First-principles data

| Compound | Symmetry | Functional | Remark | Result |
|---|---|---|---|---|
| Cd3Nd | Fm-3m, no. 225 | HSE06 | not the ground state | mean atomic volume 25.4 A^3/atom |
| Li2SiSe3 | Imm2, no. 44 | PBEsol | - | electron effective mass 0.39 m_e |